DFT results

Formula	Case	Method	Remark	Harmonic freq. (intensity-weighted avg.) [cm-1]
alpha-cristobalite SiO$_{2}$ (101) surface carrying 4.9 × 10¹⁴ single silanols/cm²	band of the bend of OH bonded to Si (mixed with the Si-O stretch of OH bonded to Si; motion of the slab's own bonds; 5 modes per cell) at the reacting site after the step O-HfCl3* + Me2NNH2 → O-HfCl2(NHNMe2)* + HCl (earlier: HfCl4 binds at O-H and loses Cl as HCl), 1.6 nm² surface cell	GGA-PBEsol	such values missed their lab check in r2SCAN+rVV10; the product may have lower forms	858